DFT results

Crystal	Space group	Method	Result
ordered HgS0.5Te0.5	I-42d	N12-SX	calculated band gap 0.0 eV
ThHfCl8	I-4m2	GGA-PBEsol	transverse speed of sound in a polycrystal 2.183 km/s; elastic Debye temperature 249.5 K
MgHgTe2	P3m1	B1WC	calculated band gap 1.1 eV
OsSi2	Fm-3m	MACE-MPA-0 (machine-learned potential)	volume 15 Å³/atom